{"formula": "bare Ru(0001)", "case": "tetrakis(tert-butoxo)hafnium adsorbed on a full inhibitor layer of butanal (bound by butanal → C4H7O* + ½ H2; 3.8 per nm²), 1.57 nm² cell", "xc": "transition-state theory on r2SCAN+rVV10", "remark": "not checked against measurements; with estimated vibrations", "Ea(molecular desorption, 250 °C) in the Arrhenius rate law [eV]": 0.99, "log10 of the pre-exponential factor for molecular desorption in s⁻¹ at 250 °C": 20.8, "decadic logarithm of the molecular desorption rate constant in s⁻¹ at 150 °C": 9.0, "decadic logarithm of the molecular desorption rate constant in s⁻¹ at 250 °C": 11.3, "decadic logarithm of the molecular desorption rate constant in s⁻¹ at 350 °C": 12.8}
{"formula": "a-Al2O3 with an OH site density of 7.2 sites/nm²", "case": "MoOCl4 adsorbed on a full inhibitor layer of bis(dimethylamino)dimethylsilane (bound by SiMe2(NMe2)2 + H* → SiC4H12N* + C2H7N; 1.8 per nm²), 1.11 nm² periodic slab model", "xc": "transition-state theory on r2SCAN+rVV10", "remark": "not checked against measurements; one patch of a glass that a learned potential made; the slab has a lower form; with estimated vibrations", "Ea(molecular desorption, 400 °C) in the Arrhenius rate law [eV]": 0.59, "log10 of the pre-exponential factor for molecular desorption in s⁻¹ at 400 °C": 16.6, "decadic logarithm of the molecular desorption rate constant in s⁻¹ at 250 °C": 10.8, "decadic logarithm of the molecular desorption rate constant in s⁻¹ at 400 °C": 12.1, "decadic logarithm of the molecular desorption rate constant in s⁻¹ at 550 °C": 12.9}
{"formula": "a-SiO2 with an OH site density of 4.1 sites/nm²", "case": "(cyclopentadienyl)trimethoxohafnium adsorbed, 1.45 nm² periodic slab model", "xc": "transition-state theory on ωB97M-V//r2SCAN+rVV10", "remark": "not checked against measurements; one patch of a glass that a learned potential made; the slab has a lower form", "Ea(molecular desorption, 250 °C) in the Arrhenius rate law [eV]": 1.34, "decadic logarithm of the molecular desorption rate constant in s⁻¹ at 150 °C": 6.1, "decadic logarithm of the molecular desorption rate constant in s⁻¹ at 250 °C": 9.2, "decadic logarithm of the molecular desorption rate constant in s⁻¹ at 350 °C": 11.2, "decadic logarithm of the molecular desorption rate constant in s⁻¹ at 450 °C": 12.7}
{"formula": "amorphous HfO2 with 6.7 OH per nm²", "case": "(cyclopentadienyl)tris(dimethylamido)hafnium adsorbed on a full inhibitor layer of (dimethylamino)trimethylsilane (bound by SiMe3(NMe2) + H* → SiC3H9* + C2H7N; 2.5 per nm²), 1.19 nm² cell", "xc": "transition-state theory on r2SCAN+rVV10", "remark": "not checked against measurements; one patch of a glass that a learned potential made; with estimated vibrations", "Ea(molecular desorption, 250 °C) in the Arrhenius rate law [eV]": 0.75, "log10 of the pre-exponential factor for molecular desorption in s⁻¹ at 250 °C": 19.1, "decadic logarithm of the molecular desorption rate constant in s⁻¹ at 150 °C": 10.2, "decadic logarithm of the molecular desorption rate constant in s⁻¹ at 250 °C": 11.9, "decadic logarithm of the molecular desorption rate constant in s⁻¹ at 350 °C": 13.1}
{"formula": "bare W(110) surface", "case": "bis(ethylbenzene)molybdenum adsorbed on a full inhibitor layer of pyridine (bound by pyridine → C5H4N* + ½ H2; 4.7 per nm²), less one molecule per cell,, 1.48 nm² periodic slab model", "xc": "transition-state theory on optB88-vdW//r2SCAN+rVV10", "remark": "not checked against measurements; a structure isn't fully relaxed; with estimated vibrations", "Ea(molecular desorption, 250 °C) in the Arrhenius rate law [eV]": 1.17, "decadic logarithm of the molecular desorption rate constant in s⁻¹ at 150 °C": 4.5, "decadic logarithm of the molecular desorption rate constant in s⁻¹ at 250 °C": 7.2, "decadic logarithm of the molecular desorption rate constant in s⁻¹ at 350 °C": 9.0}
{"formula": "clean NiAl (110) facet", "case": "tetrakis(dimethylamido)hafnium adsorbed on a full inhibitor layer of aniline (bound by aniline → C6H6N* + ½ H2; 4.3 per nm²), less one molecule per cell,, 0.92 nm² periodic slab model", "xc": "transition-state theory on optB88-vdW//r2SCAN+rVV10", "remark": "not checked against measurements; crowded by its periodic images; with estimated vibrations", "Ea(molecular desorption, 250 °C) in the Arrhenius rate law [eV]": 0.97, "decadic logarithm of the molecular desorption rate constant in s⁻¹ at 150 °C": 7.5, "decadic logarithm of the molecular desorption rate constant in s⁻¹ at 250 °C": 9.7, "decadic logarithm of the molecular desorption rate constant in s⁻¹ at 350 °C": 11.2}
{"formula": "clean TiN (100) facet", "case": "bis(ethylbenzene)molybdenum adsorbed on a full inhibitor layer of acetic acid (bound by AcOH → C2H3O2* + ½ H2; 5.6 per nm²), less one molecule per cell,, 1.78 nm² periodic slab model", "xc": "transition-state theory on r2SCAN+rVV10", "remark": "not checked against measurements; with estimated vibrations", "Ea(molecular desorption, 250 °C) in the Arrhenius rate law [eV]": 0.96, "log10 of the pre-exponential factor for molecular desorption in s⁻¹ at 250 °C": 18.4, "decadic logarithm of the molecular desorption rate constant in s⁻¹ at 150 °C": 7.0, "decadic logarithm of the molecular desorption rate constant in s⁻¹ at 250 °C": 9.2, "decadic logarithm of the molecular desorption rate constant in s⁻¹ at 350 °C": 10.7}
{"formula": "a-Si3N4 with 4.3 NH2/nm² and 4.3 NH/nm²", "case": "MoO2Cl2 adsorbed on a full inhibitor layer of acetic acid (bound by AcOH + NH2* → C2H3O2* + NH3; 4.3 per nm²), less one molecule per cell,, 1.16 nm² periodic slab model", "xc": "transition-state theory on optB88-vdW//r2SCAN+rVV10", "remark": "not checked against measurements; one patch of a glass that a learned potential made; the slab has a lower form; with estimated vibrations", "Ea(molecular desorption, 400 °C) in the Arrhenius rate law [eV]": 1.28, "decadic logarithm of the molecular desorption rate constant in s⁻¹ at 250 °C": 5.3, "decadic logarithm of the molecular desorption rate constant in s⁻¹ at 400 °C": 8.1, "decadic logarithm of the molecular desorption rate constant in s⁻¹ at 550 °C": 9.8}
{"formula": "bare Mo(110) surface", "case": "Mo(C6H6)2 adsorbed on a full inhibitor layer of aniline (bound by aniline → C6H6N* + ½ H2; 2.6 per nm²), 1.54 nm² periodic slab model", "xc": "transition-state theory on r2SCAN+rVV10", "remark": "not checked against measurements; a structure isn't fully relaxed; with estimated vibrations", "Ea(molecular desorption, 250 °C) in the Arrhenius rate law [eV]": 0.54, "log10 of the pre-exponential factor for molecular desorption in s⁻¹ at 250 °C": 16.4, "decadic logarithm of the molecular desorption rate constant in s⁻¹ at 150 °C": 10.0, "decadic logarithm of the molecular desorption rate constant in s⁻¹ at 250 °C": 11.3, "decadic logarithm of the molecular desorption rate constant in s⁻¹ at 350 °C": 12.1}
{"formula": "hydroxylated m-ZrO2(-111) surface (4.5 bridging OH/nm²)", "case": "tricarbonyl(trimethylenemethane)ruthenium adsorbed, 1.33 nm² periodic slab model", "xc": "transition-state theory on ωB97M-V//r2SCAN+rVV10", "remark": "not checked against measurements", "Ea(molecular desorption, 250 °C) in the Arrhenius rate law [eV]": 0.71, "decadic logarithm of the molecular desorption rate constant in s⁻¹ at 150 °C": 8.9, "decadic logarithm of the molecular desorption rate constant in s⁻¹ at 250 °C": 10.6, "decadic logarithm of the molecular desorption rate constant in s⁻¹ at 350 °C": 11.7, "decadic logarithm of the molecular desorption rate constant in s⁻¹ at 450 °C": 12.4}
{"formula": "bare Cu(111)", "case": "HfCl4 adsorbed on a full inhibitor layer of hexafluoroacetylacetone (enol) (bound by Hhfac → C5HO2F6* + ½ H2; 2.7 per nm²), less one molecule per cell,, 1.48 nm² cell", "xc": "transition-state theory on rev-vdW-DF2//r2SCAN+rVV10", "remark": "not checked against measurements; with estimated vibrations", "Ea(molecular desorption, 250 °C) in the Arrhenius rate law [eV]": 0.60, "decadic logarithm of the molecular desorption rate constant in s⁻¹ at 150 °C": 9.7, "decadic logarithm of the molecular desorption rate constant in s⁻¹ at 250 °C": 11.1, "decadic logarithm of the molecular desorption rate constant in s⁻¹ at 350 °C": 12.0}
{"formula": "amorphous WO3 with 4.1 OH per nm² (a model of tungsten's native oxide), carrying the product of O-H* + Ru(EtCp)2 → O-Ru(EtCp)* + EtCpH", "case": "H2 adsorbed, 1.46 nm² periodic slab model", "xc": "transition-state theory on HSE06-D3(BJ)//r2SCAN+rVV10", "remark": "not checked against measurements; one patch of a glass that a learned potential made", "Ea(molecular desorption, 250 °C) in the Arrhenius rate law [eV]": 0.36, "decadic logarithm of the molecular desorption rate constant in s⁻¹ at 150 °C": 11.1, "decadic logarithm of the molecular desorption rate constant in s⁻¹ at 250 °C": 11.9, "decadic logarithm of the molecular desorption rate constant in s⁻¹ at 350 °C": 12.4, "decadic logarithm of the molecular desorption rate constant in s⁻¹ at 450 °C": 12.8}